Computed values

KSn2(PO4)3 (R-3c) by r²SCAN => K_0 131 GPa